Relaxed structures from a DFT study of Ag on Zn's site in Zn4SeS3 (P-43m)

They can include metastable forms and reference structures, such as a clean host or a free molecule. Learned potentials proposed many of the starting structures, and made any amorphous part.

A periodic cell (1 Ag, 18 S, 6 Se and 23 Zn atoms, charge +3), relaxed in HSE06:
48
Lattice="-5.4591 -5.4591 5.4591 -5.4591 5.4591 5.4591 -5.4591 0 -10.9182" pbc="T T T"
Zn -6.97 1.316 -6.769
S -8.004 -2.507 -5.75
Se -5.426 0.021 -5.492
S -8.234 2.743 -5.44
Se -10.709 -4.277 -4.246
Zn -6.798 -1.331 -4.06
Zn -9.539 1.335 -4.113
S -11.146 -2.731 -2.751
S -8.205 -0.01 -2.772
S -10.865 2.754 -2.839
S -2.707 -0.058 -2.697
S -5.409 2.627 -2.713
Zn -12.22 1.4 -1.548
Zn -9.399 -1.355 -1.352
Zn -4.114 -1.408 -1.406
Zn -6.888 1.381 -1.402
Zn -6.805 -4.048 -1.331
Zn -9.581 3.965 -1.341
S -8.209 -2.767 -0.002
Se -10.966 -0.028 -0.034
Se -5.518 -0.042 -0.026
S -8.212 2.678 0.01
Ag -13.719 1.222 1.207
Zn -4.178 1.375 1.344
Zn -9.483 -4.12 1.414
Zn -12.207 -1.561 1.41
Zn -6.908 -1.394 1.383
Zn -9.527 1.365 1.403
Zn -6.888 4.037 1.367
Zn -1.627 -1.562 1.604
S -5.498 -2.758 2.694
S -8.222 -0.022 2.726
S -2.805 0.034 2.7
S -10.95 2.698 2.694
S -5.517 2.714 2.73
S -13.446 -0.269 2.931
Zn -3.854 3.805 3.788
Zn -7.089 -3.851 3.878
Zn -9.561 -1.399 4.028
Zn -4.207 -1.37 3.985
Zn -6.909 1.372 4.05
Se -5.509 -0.009 5.438
S -8.194 2.752 5.438
S -8.264 -2.746 5.471
Se -10.918 -0.042 5.473
Zn -7.004 -1.303 6.767
Zn -9.565 1.414 6.791
S -8.255 0.052 8.193

A periodic cell (1 Ag, 18 S, 6 Se and 23 Zn atoms, charge -2, net moment 1 μB), relaxed in HSE06 with forces of up to 0.11 eV/Å left:
48
Lattice="-5.4591 -5.4591 5.4591 -5.4591 5.4591 5.4591 -5.4591 0 -10.9182" pbc="T T T"
Zn -6.795 -1.341 -9.554
Zn -6.875 1.36 -6.836
S -8.084 -2.632 -5.659
S -8.213 2.719 -5.487
Se -10.822 -5.363 -5.363
Se -10.904 0.003 -5.448
Se -5.467 -0.035 -5.419
Zn -6.938 -1.498 -3.996
Zn -9.501 1.447 -4.041
Ag -9.142 -3.724 -3.692
S -2.677 0.001 -2.698
S -8.183 0.053 -2.725
S -10.937 2.715 -2.743
S -11.117 -2.64 -2.642
Zn -7.073 -3.914 -1.61
Zn -9.466 -1.495 -1.486
Zn -4.011 -1.392 -1.382
Zn -12.299 1.356 -1.421
Zn -6.874 1.456 -1.416
Zn -9.538 3.974 -1.35
Se -10.882 -0.034 -0.01
Se -5.464 0.009 -0.009
S -8.195 -2.711 0.089
S -8.171 2.694 0.077
Zn -9.489 -4.108 1.411
Zn -12.281 -1.481 1.377
Zn -6.854 -1.386 1.432
Zn -9.515 1.358 1.425
Zn -4.058 1.427 1.377
Zn -6.822 4.098 1.379
S -10.851 -2.766 2.734
S -5.464 -2.721 2.735
S -2.737 0.026 2.676
S -10.824 2.747 2.737
S -5.45 2.746 2.727
S -13.561 -0.275 2.823
S -8.167 0.004 2.777
Zn -4.048 -1.368 4.014
Zn -6.795 -4.09 4.124
Zn -9.559 -1.36 4.084
Zn -6.838 1.422 4.083
S -8.204 -2.707 5.432
Se -10.989 0.092 5.391
S -8.167 2.739 5.492
Zn -9.561 1.4 6.838
Zn -6.913 -1.37 6.86
S -8.246 0.022 8.174
Zn -9.569 -1.342 9.567

A periodic cell (1 Ag, 18 S, 6 Se and 23 Zn atoms, charge +2, net moment 1 μB), relaxed in HSE06 with forces of up to 0.19 eV/Å left:
48
Lattice="-5.4591 -5.4591 5.4591 -5.4591 5.4591 5.4591 -5.4591 0 -10.9182" pbc="T T T"
Zn -6.937 -1.353 -9.364
Zn -6.966 1.264 -6.865
S -8.03 -2.537 -5.721
Se -5.416 0.034 -5.497
S -8.173 2.702 -5.47
Se -11.071 -4.683 -4.685
Ag -8.586 -4.256 -4.274
Zn -6.787 -1.372 -4.094
Zn -9.548 1.371 -4.107
S -11.194 -3.105 -3.122
S -8.152 0.026 -2.803
S -10.857 2.776 -2.808
S -5.415 2.664 -2.743
S -2.681 -0.009 -2.648
Zn -12.22 1.429 -1.521
Zn -6.806 -4.054 -1.39
Zn -4.071 -1.4 -1.38
Zn -6.847 1.419 -1.401
Zn -9.53 3.977 -1.328
Zn -9.184 -1.157 -1.176
S -8.165 -2.781 0.015
Se -10.938 -0.016 -0.048
Se -5.52 -0.044 -0.008
S -8.179 2.69 0.044
Zn -9.473 -4.111 1.438
Zn -12.227 -1.508 1.388
Zn -6.88 -1.411 1.442
Zn -9.523 1.382 1.414
Zn -4.202 1.403 1.373
Zn -6.877 4.091 1.398
S -5.514 -2.778 2.745
S -8.2 0.01 2.748
S -2.915 0.002 2.733
S -10.913 2.73 2.714
S -5.523 2.754 2.775
S -13.472 -0.243 2.893
Zn -3.818 3.811 3.809
Zn -4.22 -1.395 4.036
Zn -9.607 -1.337 4.002
Zn -6.971 -3.93 4.105
Zn -6.906 1.4 4.113
S -8.383 -2.698 5.433
Se -10.908 0.025 5.498
Se -5.53 -0.023 5.491
S -8.15 2.804 5.508
Zn -7.026 -1.403 6.757
Zn -9.521 1.449 6.846
S -8.198 0.027 8.191

A periodic cell (1 Ag, 18 S, 6 Se and 23 Zn atoms, charge +1), relaxed in HSE06:
48
Lattice="-5.4591 -5.4591 5.4591 -5.4591 5.4591 5.4591 -5.4591 0 -10.9182" pbc="T T T"
Zn -6.838 -1.356 -9.465
Zn -6.992 1.34 -6.733
S -8.061 -2.77 -5.645
Se -5.482 -0.046 -5.462
Se -10.909 -0.06 -5.447
S -8.228 2.765 -5.396
Ag -9.529 -3.772 -4.072
Zn -9.521 1.358 -4.06
Zn -6.845 -1.472 -4.037
S -10.846 2.769 -2.764
S -8.204 -0.073 -2.747
S -13.624 0.002 -2.749
S -2.734 -0.011 -2.742
S -5.476 2.711 -2.737
S -11.104 -2.769 -2.602
Zn -12.177 1.337 -1.518
Zn -9.5 -1.467 -1.386
Zn -14.928 -1.358 -1.387
Zn -4.05 -1.399 -1.393
Zn -6.869 1.367 -1.418
Zn -9.454 4.086 -1.394
Zn -6.806 -4.079 -1.347
S -8.196 -2.768 0.012
Se -10.897 -0.035 -0.01
Se -5.464 -0.002 -0.005
S -8.165 2.719 -0.003
Zn -9.552 -4.082 1.401
Zn -12.319 -1.37 1.444
Zn -6.888 -1.382 1.378
Zn -9.49 1.389 1.391
Zn -4.096 1.42 1.398
Zn -6.842 4.055 1.401
S -5.479 -2.723 2.685
S -8.179 0.008 2.744
S -2.76 0.004 2.735
S -10.891 2.701 2.742
S -13.588 0.034 2.783
S -5.446 2.764 2.784
Zn -6.931 -3.993 3.98
Zn -9.546 -1.391 4.033
Zn -4.092 -1.426 4.01
Zn -6.838 1.387 4.084
Se -5.493 -5.348 5.414
S -8.232 -2.733 5.435
Se -10.871 -0.002 5.497
S -8.127 2.775 5.473
Zn -6.911 -1.435 6.824
Zn -9.488 1.434 6.851

A periodic cell (1 Ag, 18 S, 6 Se and 23 Zn atoms, charge +1), relaxed in HSE06:
48
Lattice="-5.4591 -5.4591 5.4591 -5.4591 5.4591 5.4591 -5.4591 0 -10.9182" pbc="T T T"
Zn -6.856 -1.389 -9.476
Zn -6.969 1.348 -6.765
S -8.032 -2.735 -5.599
Se -10.912 -0.054 -5.451
Se -5.462 -0.012 -5.459
S -8.221 2.745 -5.413
Zn -9.518 1.357 -4.063
Ag -9.512 -3.777 -4.048
Zn -6.827 -1.429 -4.039
S -10.864 2.745 -2.762
S -8.194 -0.048 -2.737
S -2.728 -0.015 -2.732
S -5.475 2.719 -2.742
S -11.077 -2.732 -2.59
Zn -12.21 1.348 -1.5
Zn -6.825 -4.038 -1.371
Zn -14.94 -1.388 -1.399
Zn -9.511 -1.432 -1.38
Zn -4.049 -1.398 -1.383
Zn -6.869 1.377 -1.416
Zn -9.508 4.075 -1.398
S -8.191 -2.747 0.01
Se -10.899 -0.006 -0.001
Se -5.465 -0.001 -0.002
S -8.182 2.73 -0.017
Zn -9.526 -4.068 1.407
Zn -12.306 -1.387 1.395
Zn -6.868 -1.391 1.394
Zn -9.491 1.398 1.403
Zn -4.086 1.407 1.397
Zn -6.853 4.051 1.395
S -5.465 -2.736 2.71
S -8.175 0.002 2.74
S -2.753 -0.006 2.727
S -10.892 2.72 2.739
S -13.601 0.015 2.757
S -5.457 2.75 2.754
Zn -6.909 -4.015 4.012
Zn -9.532 -1.399 4.036
Zn -4.073 -1.428 4.032
Zn -6.837 1.384 4.08
Se -5.502 -5.439 5.419
S -8.219 -2.733 5.446
Se -10.903 -0.006 5.465
S -8.154 2.746 5.467
Zn -6.901 -1.423 6.841
Zn -9.506 1.42 6.845
S -8.192 0.002 8.171

The host's own cell (Zn4SeS3), relaxed in DD-RSH-CAM with the lattice held:
{"group": "P-43m", "cell": {"a": 5.459}, "sites": [["S", "3c", 0, 0.5, 0.5], ["Se", "1a", 0, 0, 0], ["Zn", "4e", 0.2563, 0.2563, 0.2563]]}

A periodic cell (1 Ag, 18 S, 6 Se and 23 Zn atoms, charge +3), relaxed in DD-RSH-CAM with forces of up to 0.12 eV/Å left:
48
Lattice="-5.4591 -5.4591 5.4591 -5.4591 5.4591 5.4591 -5.4591 0 -10.9182" pbc="T T T"
Zn -7.032 -1.486 -9.338
Zn -6.97 1.312 -6.75
S -8.01 -2.511 -5.761
Se -5.421 0.015 -5.48
S -8.231 2.757 -5.442
Se -10.702 -4.282 -4.274
Zn -6.809 -1.333 -4.056
Zn -9.53 1.334 -4.128
Zn -4.008 1.32 -4.02
S -10.85 2.769 -2.862
S -11.144 -2.751 -2.775
S -8.218 -0.016 -2.769
S -2.686 -0.058 -2.665
S -5.408 2.608 -2.698
Zn -12.211 1.419 -1.583
Zn -9.42 -1.375 -1.363
Zn -4.118 -1.417 -1.41
Zn -6.901 1.37 -1.392
Zn -6.812 -4.05 -1.328
Zn -9.58 3.958 -1.335
S -8.225 -2.778 0.001
Se -5.533 -0.062 -0.02
Se -10.984 -0.025 -0.044
S -8.213 2.682 0.02
Ag -13.712 1.197 1.173
Zn -4.206 1.373 1.348
Zn -12.189 -1.577 1.417
Zn -6.928 -1.415 1.391
Zn -9.539 1.354 1.4
Zn -6.887 4.05 1.37
S -5.496 -2.765 2.692
S -8.233 -0.029 2.731
S -2.806 0.056 2.705
S -10.961 2.693 2.692
S -5.525 2.721 2.738
S -13.452 -0.269 2.918
Zn -3.865 3.822 3.792
Zn -7.036 -3.869 3.94
Zn -9.563 -1.412 4.036
Zn -4.207 -1.362 3.967
Zn -6.925 1.379 4.05
Se -5.511 -0.005 5.428
S -8.172 2.781 5.445
S -8.266 -2.752 5.491
Se -10.914 -0.035 5.473
Zn -7.011 -1.287 6.76
Zn -9.549 1.434 6.778
S -8.258 0.065 8.191

A periodic cell (1 Ag, 18 S, 6 Se and 23 Zn atoms, charge +2, net moment 1 μB), relaxed in DD-RSH-CAM:
48
Lattice="-5.4591 -5.4591 5.4591 -5.4591 5.4591 5.4591 -5.4591 0 -10.9182" pbc="T T T"
Zn -6.934 -1.342 -9.363
Zn -6.963 1.27 -6.847
S -8.026 -2.527 -5.737
Se -5.406 0.035 -5.491
S -8.182 2.718 -5.471
Se -11.039 -4.657 -4.666
Ag -8.546 -4.258 -4.277
Zn -6.787 -1.367 -4.096
Zn -9.538 1.369 -4.114
S -11.17 -3.087 -3.1
S -8.16 0.018 -2.803
S -10.849 2.78 -2.825
S -5.408 2.659 -2.733
S -2.677 -0.02 -2.636
Zn -12.211 1.435 -1.533
Zn -6.809 -4.057 -1.386
Zn -4.081 -1.407 -1.381
Zn -6.855 1.416 -1.405
Zn -9.535 3.968 -1.323
Zn -9.22 -1.194 -1.21
Se -10.944 -0.027 -0.057
S -8.177 -2.786 0.011
Se -5.534 -0.05 -0.011
S -8.177 2.687 0.045
Zn -9.463 -4.119 1.448
Zn -12.218 -1.521 1.39
Zn -6.886 -1.423 1.438
Zn -9.532 1.374 1.407
Zn -4.22 1.405 1.372
Zn -6.878 4.09 1.395
S -5.51 -2.785 2.742
S -8.203 0.004 2.738
S -2.911 0.023 2.729
S -10.921 2.725 2.708
S -5.535 2.756 2.784
S -13.464 -0.259 2.902
Zn -3.849 3.84 3.829
Zn -4.222 -1.386 4.027
Zn -9.6 -1.341 4.007
Zn -6.964 -3.933 4.108
Zn -6.917 1.397 4.109
S -8.378 -2.704 5.445
Se -10.908 0.019 5.494
Se -5.531 -0.017 5.488
S -8.145 2.815 5.506
Zn -7.027 -1.389 6.764
Zn -9.517 1.45 6.836
S -8.207 0.039 8.2

A periodic cell (1 Ag, 18 S, 6 Se and 23 Zn atoms, charge +1, net moment 2 μB), relaxed in DD-RSH-CAM:
48
Lattice="-5.4591 -5.4591 5.4591 -5.4591 5.4591 5.4591 -5.4591 0 -10.9182" pbc="T T T"
Zn -6.879 -1.405 -9.468
Zn -6.931 1.369 -6.789
S -8.058 -2.718 -5.575
Se -10.918 -0.033 -5.455
Se -5.447 0 -5.459
S -8.219 2.728 -5.419
Zn -9.52 1.358 -4.061
Ag -9.498 -3.876 -4.022
Zn -6.833 -1.405 -4.047
S -10.883 2.731 -2.762
S -8.191 -0.035 -2.736
S -2.705 -0.014 -2.713
S -5.459 2.711 -2.735
S -11.059 -2.708 -2.624
Zn -12.242 1.359 -1.475
Zn -6.836 -4.007 -1.388
Zn -14.923 -1.403 -1.41
Zn -9.518 -1.417 -1.393
Zn -4.056 -1.392 -1.385
Zn -6.862 1.375 -1.412
Zn -9.537 4.046 -1.392
S -8.198 -2.736 0.005
Se -10.901 0 -0.002
Se -5.465 -0.001 0.001
Se -0.017 -0.003 -0.015
S -8.182 2.726 -0.019
Zn -9.501 -4.071 1.416
Zn -12.275 -1.427 1.368
Zn -6.866 -1.39 1.394
Zn -9.503 1.4 1.401
Zn -4.082 1.404 1.402
Zn -6.857 4.044 1.398
S -5.465 -2.729 2.715
S -8.186 0.001 2.729
S -2.748 0.005 2.733
S -10.893 2.737 2.728
S -13.584 -0.037 2.753
S -5.456 2.749 2.759
Zn -6.889 -3.998 4.041
Zn -9.522 -1.405 4.04
Zn -4.077 -1.411 4.045
Zn -6.848 1.382 4.068
Se -10.933 -0.014 5.44
S -8.215 -2.726 5.464
S -8.159 2.745 5.458
Zn -6.896 -1.392 6.846
Zn -9.534 1.424 6.83
S -8.214 0.026 8.163

A periodic cell (1 Ag, 18 S, 6 Se and 23 Zn atoms, charge -1), relaxed in DD-RSH-CAM with forces of up to 0.18 eV/Å left:
48
Lattice="-5.4591 -5.4591 5.4591 -5.4591 5.4591 5.4591 -5.4591 0 -10.9182" pbc="T T T"
Zn -6.873 1.417 -6.863
S -8.109 -2.632 -5.565
Se -5.442 0.017 -5.483
S -8.206 2.727 -5.449
Zn -6.851 -1.388 -4.094
Zn -9.52 1.392 -4.066
Ag -9.45 -3.995 -3.993
S -2.734 -0.006 -2.751
S -10.902 2.725 -2.751
S -5.473 -2.723 -2.721
S -11.022 -2.632 -2.652
S -8.19 -0.01 -2.736
S -5.43 2.694 -2.73
Zn -6.864 -4.09 -1.403
Zn -9.552 -1.386 -1.395
Zn -4.056 -1.404 -1.406
Zn -12.308 1.419 -1.406
Zn -6.864 1.388 -1.408
Zn -9.508 4.03 -1.389
S -8.18 -2.72 -0.017
Se -10.93 0.016 0.024
Se -5.455 -0.005 -0.006
S -8.185 2.688 0.029
Zn -9.5 -4.066 1.371
Zn -12.307 -1.425 1.408
Zn -6.866 -1.394 1.393
Zn -9.539 1.393 1.427
Zn -4.042 1.405 1.371
Zn -6.851 4.046 1.397
S -5.479 -2.712 2.729
S -8.191 -0.001 2.741
S -2.722 0.017 2.692
S -5.454 2.701 2.711
S -13.562 -0.119 2.817
Zn -4.042 -1.377 4.035
Zn -6.844 -4.092 4.065
Zn -9.529 -1.403 4.062
Zn -6.852 1.398 4.071
Zn -4.083 4.064 4.07
S -8.18 -2.723 5.435
Se -5.476 5.436 5.435
Se -10.903 0.001 5.483
Se -5.46 -0.014 5.457
S -8.212 2.71 5.46
Zn -6.842 4.064 6.829
Zn -6.883 -1.379 6.873
Zn -9.531 1.407 6.889
S -8.206 0.02 8.205

A periodic cell (1 Ag, 18 S, 6 Se and 23 Zn atoms, net moment 1 μB), relaxed in DD-RSH-CAM:
48
Lattice="-5.4591 -5.4591 5.4591 -5.4591 5.4591 5.4591 -5.4591 0 -10.9182" pbc="T T T"
Zn -6.857 -1.403 -9.465
Zn -6.885 1.39 -6.827
S -8.129 -2.679 -5.597
Se -5.44 -0.006 -5.471
S -8.195 2.722 -5.429
Zn -6.858 -1.416 -4.093
Zn -9.515 1.375 -4.061
Ag -9.466 -3.987 -4.007
S -11.054 -2.682 -2.684
S -5.468 -2.733 -2.728
S -8.19 -0.034 -2.741
S -2.705 -0.012 -2.718
S -10.879 2.728 -2.745
S -5.427 2.683 -2.728
Zn -6.864 -4.09 -1.412
Zn -14.912 -1.398 -1.399
Zn -9.541 -1.421 -1.413
Zn -4.068 -1.402 -1.403
Zn -12.275 1.397 -1.43
Zn -6.866 1.377 -1.412
Zn -9.49 4.026 -1.371
S -8.189 -2.742 -0.021
Se -10.918 -0.01 0.001
Se -5.458 0.001 0.001
Se -0.022 -0.002 -0.025
S -8.172 2.688 0.032
Zn -9.495 -4.082 1.387
Zn -12.278 -1.436 1.412
Zn -6.88 -1.393 1.379
Zn -9.532 1.384 1.412
Zn -4.07 1.419 1.389
Zn -6.844 4.053 1.394
S -5.473 -2.71 2.707
S -8.187 0.001 2.736
S -2.736 0.03 2.71
S -13.582 -0.119 2.78
S -5.448 2.748 2.758
Zn -6.876 -4.007 4.039
Zn -9.535 -1.396 4.048
Zn -4.063 -1.377 4.024
Zn -6.851 1.394 4.068
S -8.205 -2.715 5.449
Se -10.903 0.004 5.471
Se -5.457 -0.011 5.453
S -8.166 2.753 5.46
Zn -6.893 -1.372 6.845
Zn -9.523 1.425 6.854
S -8.197 0.033 8.18

A periodic cell (1 Ag, 18 S, 6 Se and 23 Zn atoms, charge -2, net moment 1 μB), relaxed in DD-RSH-CAM:
48
Lattice="-5.4591 -5.4591 5.4591 -5.4591 5.4591 5.4591 -5.4591 0 -10.9182" pbc="T T T"
Zn -6.792 -1.336 -9.55
Zn -6.876 1.351 -6.835
S -8.079 -2.633 -5.665
S -8.213 2.717 -5.492
Se -10.814 -5.355 -5.355
Se -10.903 0.004 -5.447
Se -5.471 -0.039 -5.412
Zn -6.941 -1.503 -3.99
Zn -9.499 1.449 -4.04
Ag -9.156 -3.738 -3.707
S -2.671 0.001 -2.691
S -8.183 0.055 -2.724
S -10.941 2.713 -2.742
S -11.124 -2.64 -2.64
Zn -7.066 -3.921 -1.603
Zn -9.461 -1.501 -1.49
Zn -4.011 -1.39 -1.378
Zn -12.299 1.346 -1.424
Zn -6.877 1.464 -1.419
Zn -15.026 -1.338 -1.349
Zn -9.542 3.971 -1.347
Se -10.877 -0.039 -0.014
Se -5.469 0.013 -0.011
S -8.194 -2.716 0.09
S -8.172 2.695 0.083
Zn -9.486 -4.115 1.414
Zn -12.279 -1.485 1.372
Zn -6.856 -1.383 1.429
Zn -9.516 1.353 1.426
Zn -4.062 1.431 1.376
Zn -6.821 4.101 1.378
S -10.847 -2.766 2.732
S -5.468 -2.718 2.735
S -2.742 0.026 2.672
S -10.822 2.744 2.741
S -5.45 2.754 2.728
S -13.558 -0.279 2.826
S -8.163 0.006 2.779
Zn -4.05 -1.368 4.014
Zn -6.79 -4.087 4.129
Zn -9.561 -1.356 4.081
Zn -6.836 1.427 4.083
S -8.208 -2.705 5.428
Se -10.991 0.099 5.388
S -8.163 2.745 5.494
Zn -9.562 1.408 6.836
Zn -6.914 -1.37 6.855
S -8.251 0.022 8.167

A periodic cell (1 Ag, 18 S, 6 Se and 23 Zn atoms, charge +1), relaxed in DD-RSH-CAM:
48
Lattice="-5.4591 -5.4591 5.4591 -5.4591 5.4591 5.4591 -5.4591 0 -10.9182" pbc="T T T"
Zn -6.821 -1.334 -9.468
Zn -7.011 1.321 -6.714
S -8.048 -2.784 -5.653
Se -5.483 -0.061 -5.462
Se -10.901 -0.072 -5.437
S -8.234 2.772 -5.396
Ag -9.549 -3.673 -4.087
Zn -9.516 1.356 -4.058
Zn -4.104 1.373 -4.058
Zn -6.832 -1.489 -4.029
S -13.621 0.001 -2.752
S -10.842 2.774 -2.767
S -8.206 -0.089 -2.75
S -2.743 -0.021 -2.75
S -5.486 2.721 -2.743
S -11.121 -2.78 -2.591
Zn -12.152 1.321 -1.53
Zn -9.501 -1.482 -1.38
Zn -4.041 -1.402 -1.38
Zn -14.935 -1.339 -1.379
Zn -6.878 1.365 -1.429
Zn -9.443 4.101 -1.408
Zn -6.808 -4.082 -1.347
S -8.193 -2.774 0.022
Se -10.887 -0.041 -0.003
Se -5.473 -0.002 -0.011
S -8.162 2.728 -0.012
Zn -12.336 -1.351 1.447
Zn -6.886 -1.384 1.381
Zn -9.482 1.397 1.388
Zn -4.11 1.418 1.402
Zn -6.834 4.051 1.404
S -5.476 -2.738 2.683
S -8.177 0.009 2.743
S -2.769 0.001 2.732
S -13.613 0.077 2.759
S -10.88 2.696 2.755
S -5.446 2.762 2.794
Zn -6.931 -4.012 3.977
Zn -9.546 -1.394 4.031
Zn -4.094 -1.438 4.006
Zn -6.831 1.378 4.094
Se -5.475 -5.324 5.431
S -8.238 -2.751 5.43
Se -10.869 -0.004 5.495
S -8.111 2.776 5.481
Zn -6.923 -1.447 6.817
Zn -9.475 1.435 6.844

A periodic cell (1 Ag, 18 S, 6 Se and 23 Zn atoms, charge +1), relaxed in DD-RSH-CAM:
48
Lattice="-5.4591 -5.4591 5.4591 -5.4591 5.4591 5.4591 -5.4591 0 -10.9182" pbc="T T T"
Zn -6.862 -1.387 -9.463
Zn -6.97 1.339 -6.754
S -8.022 -2.738 -5.604
Se -5.457 -0.018 -5.451
Se -10.904 -0.058 -5.444
S -8.232 2.744 -5.416
Zn -9.511 1.347 -4.056
Ag -9.503 -3.744 -4.043
Zn -6.819 -1.438 -4.037
S -10.866 2.743 -2.771
S -8.193 -0.067 -2.733
S -2.732 -0.013 -2.734
S -5.481 2.731 -2.738
S -11.085 -2.736 -2.587
Zn -12.199 1.336 -1.501
Zn -6.83 -4.022 -1.374
Zn -14.931 -1.385 -1.406
Zn -9.516 -1.443 -1.375
Zn -4.041 -1.396 -1.372
Zn -6.876 1.377 -1.424
Zn -9.521 4.072 -1.401
S -8.189 -2.744 0.02
Se -10.89 -0.011 0.004
Se -5.474 0.002 -0.01
S -8.175 2.742 -0.021
Zn -9.533 -4.06 1.411
Zn -12.31 -1.39 1.379
Zn -6.863 -1.39 1.398
Zn -9.488 1.409 1.395
Zn -4.094 1.404 1.399
Zn -6.849 4.053 1.4
S -5.461 -2.745 2.707
S -13.612 0.023 2.744
S -8.18 0.006 2.732
S -2.758 0.001 2.734
S -10.879 2.725 2.746
S -5.457 2.747 2.764
Zn -6.914 -4.01 4.006
Zn -9.529 -1.398 4.035
Zn -4.073 -1.433 4.03
Zn -6.834 1.37 4.083
Se -5.502 -5.439 5.423
S -8.223 -2.74 5.447
Se -10.917 -0.006 5.45
S -8.141 2.742 5.47
Zn -6.905 -1.425 6.84
Zn -9.509 1.415 6.831
S -8.189 0.01 8.167
